{"formula": "rhombohedral ClK₂LaO₁₂Sb₄", "sg": "R3̄, rhombohedral", "xc": "r2SCAN+rVV10", "B0 [GPa]": 45}